1. TiCoGa2 (Cmcm): PBEsol cell volume per atom 14 Å³/atom